compound, space group, case, measured, method, work function [eV]
(11-23)-oriented Ga2MgLi6 surface, R-3m, -, -, r²SCAN, 3.3
(131)-oriented IrMn5 surface, Cmmm, -, -, r²SCAN, 4.7
(010)-oriented Co3Lu2Si5 surface, C2/c, -, -, r²SCAN, 4.0
(211)-oriented FeB-type ZrGe surface, -, -, -, r²SCAN, 3.8
(301)-oriented Co4Fe5 surface, I4/mmm, -, -, r²SCAN, 4.9
(116)-oriented Ga2Ti surface, I41/amd, -, -, r²SCAN, 4.4
Zr5AgSn3, P63/mcm, (0001) surface, -, r²SCAN, 3.4
Fe7Ni5, P4/mmm, (113) surface, -, r²SCAN, 4.9
(01-11)-oriented Ir3Si2 surface, P-3m1, -, -, r²SCAN, 4.9
(114)-oriented SnAuCu surface, I4/mmm, -, -, r2SCAN+rVV10, 4.7
(01-18)-oriented Zr5Al2N3 surface, R-3m, -, -, r²SCAN, 3.2
(211)-oriented Al4RhLi3 surface, Im-3m, -, -, r²SCAN, 3.5
(110)-oriented In2HgTe2 surface, Ibam, -, -, r²SCAN, 4.6
(013)-oriented MoVZr surface, Imma, -, -, r²SCAN, 3.8
(110)-oriented PtFe8 surface, I4/mmm, -, -, r²SCAN, 4.8
(11-21)-oriented Ni6MgAs4 surface, P-6m2, non-spin-polarized, -, r²SCAN, 4.6
(221)-oriented O-AlNbTi2 surface, -, -, -, r²SCAN, 4.3
(011)-oriented NiCoY surface, Imma, -, -, r²SCAN, 2.9
(0001)-oriented Sn3CuZr5 surface, P63/mcm, -, -, r²SCAN, 3.4
(10-10)-oriented Al3Mn4V2 surface, P-3m1, -, -, r²SCAN, 3.9
HfNb2Mo, Immm, (010) surface, -, r²SCAN, 4.6
Sm2PtGe2, C2/m, (20-1) surface, -, r²SCAN, 2.9
(20-1)-oriented Pt6Si5 surface, P21/m, -, -, r²SCAN, 4.9
(131)-oriented RuCuO4 surface, Cmmm, -, -, r²SCAN, 6.3
TiTa5C6, C2/m, (131) surface, -, r²SCAN, 3.5
(013)-oriented BeCoRe surface, Imma, -, -, r²SCAN, 4.7
(105)-oriented Ir2Ti2La surface, I4/mmm, -, -, r²SCAN, 3.2
tetragonal Fe2B, I4/mcm, (111) surface, Fe2B (I4/mcm): work function = 3.3 eV, r²SCAN, 4.3
(001)-oriented Pd3Mn2 surface, I4/mmm, -, -, r²SCAN, 4.6
(10-10)-oriented Al3TcZr2 surface, P63/mmc, -, -, r²SCAN, 3.6
(310)-oriented Co4Zr4Si7 surface, I4/mmm, non-spin-polarized, -, r²SCAN, 3.7
(011)-oriented Ru5MnTi6 surface, Immm, non-spin-polarized, -, r²SCAN, 3.7